{"compound": "NbSiP", "space_group": "P4/nmm", "system": "[001]–[110] shear strain: +4.5%", "method": "PBEsol+DMFT", "calculated bandgap energy [eV]": 0.00}